Cd(0001) on LiCl(110) (rock salt structure) | r²SCAN+rVV10 (remark: this method failed a lab check: a work of adhesion's change between two substrates) | work of separation W_sep 0.310 J m-2 | W_ad (capped at 2γ_metal) 0.309 J m-2 | contact angle (CA) 109 °
Cu3Au(111) deposited on Ti5Al2C3(0001) | r²SCAN+rVV10 | work of separation W_sep 4.07 J m-2 | closest atomic contact across the interface 2.55 angstrom | Φ(Cu3Au) − Φ(Ti5Al2C3) 0.156 eV
Re(10-10) deposited on WC(10-10) | r²SCAN+rVV10 | work of separation W_sep 5.52 J m-2 | closest atomic contact across the interface 1.93 angstrom | Φ(Re) − Φ(WC) -0.661 eV
P63/mmc Ru(0001) on F-43m GaAs(110), fit 3 | r²SCAN+rVV10 (remark: this method failed a lab check: work of separation) | work of separation W_sep 2.61 J m-2